DFT results

Crystal  Space group  System  Functional  Remark  Result
PdAu3In  Cmcm  -  DFT (r2SCAN)  -  V/N 17.5 Å^3/atom
NaIBr₂  P6₃/mmc, hexagonal  Se incorporated on the Br sublattice, substituted fraction x = 1/16  hybrid DFT (HSE06)  doubtful: it includes the strain energy of another functional's geometry  substitutional energy 1.81 eV